ωB97X-D3(BJ) gives gaseous triazole⁺ (doublet, cation of: 1,2,4-triazole) a highest Hirshfeld spin population on one N atom that bears no H of 0.34 and a spin population (Hirshfeld) of the NH moiety of 0.11.